Q: What does MACE-MPA-0+D3(BJ) (machine-learned potential) give for FeGa7Se8 (space group #156) (dopants on nearby sites)?
A: The interaction energy of the pair (negative for attraction) is 0.113 eV.

Q: What does LDA give for a (11-20)-oriented In3AgNi surface (space group #156) (9.3 Å thick) (remark: doubtful: it includes the strain energy of another functional's geometry)?
A: The surface energy is 0.9 J/m2.

Task: estimate the GGA-PBEsol result for a (010)-oriented Co2Fe3 surface (space group #69) (6.0 Å thick) (remark: doubtful).
Answer: surface energy 2.0 J/m2

Q: What does r²SCAN give for a (11-20)-oriented Ba2PCl surface (space group #166) (4.6 Å thick)?
A: The surface energy is 0.5 J/m2.

Task: estimate the GGA-PBE result for β-Nb2N (space group #162).
Answer: density of states within about 0.4 eV of the Fermi level 0.414 states/eV per atom

Q: What does GGA-PBE give for a (11-20)-oriented AlGa2AsSb2 surface (space group #156) (4.3 Å thick)?
A: The mean distance to the nearest neighbour is 2.544 Å, the distance between the film's outermost nuclei is 2.898 Å and the shortest distance between two atoms is 2.446 Å.

Q: What does GGA-PBE give for LaY2ScO6 (space group R3)?
A: The calculated widest gap near the Fermi level is 4.336 eV and the calculated gap between filled and empty levels is 4.336 eV.

Q: What does HSE give for a (11-20)-oriented Zn2SeTe surface (space group #156) (4.1 Å thick)?
A: The ionization energy is 6.3 eV.

Task: estimate the GGA-PBE result for Nb4P4Se3S (space group #5) (remark: doubtful: the average over energy may be far from the value at the Fermi level itself, and can even change the other way).
Answer: density of states within about 0.4 eV of the Fermi level 0.506 states/eV per atom

Q: What does GGA-PBE give for the (001) surface of V2WGe6 (space group C222) (19.9 Å film)?
A: The density of states within about 0.2 eV of the Fermi level is 0.716 states/eV per atom.

Q: What does PBE+D3(BJ) give for Ga2In4Se5S (space group #8)?
A: The hole mass (harmonic mean over directions) is 0.164 m_e.

Q: What does GGA-PBE give for Mg-site Ag (Ag_Mg) in Ni4MgCa (space group #216) (1 in every 4 substituted)?
A: The density of states within about 0.4 eV of the Fermi level is 0.946 states/eV per atom.

Q: What does PET-MAD-S 1.6 (machine-learned potential) give for ZnHgCdTe3 (space group #44)?
A: The lowest optical phonon at the zone centre (negative if imaginary) is 26.99 cm⁻¹.

Task: estimate the GGA-PBE result for Ti2HfBa3O9 (space group #164).
Answer: lattice constant a 5.764 Å, lattice constant c 7.067 Å, density 6.779 g/cm³, mean distance to the nearest neighbour 2.180 Å and mean distance from Ba to its 12 nearest neighbours 2.884 Å

Q: What does GGA-PBEsol give for a (001)-oriented GeSiN2O surface (space group #4) (19.3 Å thick)?
A: The calculated smallest direct gap is 3.047 eV.

Q: What does r²SCAN give for a neutral Ti vacancy defect (Vac_Ti) (site 1 of 2) in Ti4ZrHfN6 (space group #2) (24-atom cell, μi = μi(pure element))?
A: The formation energy is 3.2 eV.

Q: What does PET-OMat-S+D3(BJ) (machine-learned potential) give for a nanosheet of rhombohedral WS2 (thickness of 3 layers)?
A: The cleavage energy is 0.6 J/m2.

Task: estimate the HSEsol result for a (11-20)-oriented wurtzite InN surface (5.4 Å thick).
Answer: ionization energy 5.9 eV

Q: What does MACE-MPA-0 (machine-learned potential) give for GaRu3 (space group #194)?
A: The volume is 14 Å³/atom.

Task: estimate the GGA-PBEsol result for a (11-20)-oriented PtSb2 surface (space group #164) (3.9 Å thick).
Answer: density of states within about 0.2 eV of the Fermi level 0.344 states/eV per atom

Q: What does GGA-PBE give for Li5Na3Se4 (space group #215)?
A: The formation energy is -1.1 eV/atom.

Q: What does HSE06@PBE give for AlIn2PAs2 (space group #44)?
A: The calculated band gap is 1.3 eV.

Q: What does GGA-PBE give for a neutral Li interstitial in YSeH (space group P-6m2) (24-atom cell, from the pure elements)?
A: The formation energy is 0.9 eV.

Task: estimate the SevenNet-l3i5+D3(BJ) (machine-learned potential) result for a (11-20)-oriented AlGa4Sb5 surface (space group #160) (8.8 Å thick).
Answer: surface energy 0.6 J/m2

Q: What does PET-OMAD-S+D3(BJ) (machine-learned potential) give for BiSbSTe2 (space group R3m)?
A: The elastic constant C44 is 34.47 GPa and the Poisson's ratio (Hill average) is 0.293.

Q: What does GGA-PBE give for a (110)-oriented VTiSi4 surface (space group #22) (8.1 Å thick)?
A: The mean distance to the nearest neighbour is 2.471 Å, the distance between the film's outermost nuclei is 7.104 Å and the shortest distance between two atoms is 2.418 Å.

Task: estimate the LDA (VWN) result for a (110)-oriented rocksalt KH surface (15.9 Å thick) (remark: doubtful: it includes the strain energy of another functional's geometry).
Answer: surface energy 0.4 J/m2

Task: estimate the AM05 result for a neutral Sb vacancy defect (Vac_Sb) (site 2 of 2) in hexagonal GeSb4Te7 (calculated in a cell of 36 atoms).
Answer: calculated widest gap near the Fermi level 0.320 eV and calculated gap between filled and empty levels 0.000 eV
Measurements on GeSb4Te7 (amorphous) find an optical gap of 0.5 eV (film, optical transmission).

Q: What does GGA-PBEsol give for P-site S (S_P) (site 3 of 6) in AlGa2P3 (space group #156) (doped with 16.7% sulfur)?
A: The lattice constant a is 3.887 Å, the lattice constant c is 18.59 Å, the mean distance from the doped site to its 4 nearest neighbours is 2.375 Å and the change in volume per atom is 0.237 %.

Task: estimate the SevenNet-l3i5 (machine-learned potential) result for In4CdZnO8 (space group #216).
Answer: formation energy -1.5 eV/atom

Task: estimate the GGA-PBE result for MnV3 (space group #65).
Answer: volume 13 Å³/atom

Task: estimate the PET-OMAD-S (machine-learned potential) result for Al4CuRu (space group #123).
Answer: volume 16 Å³/atom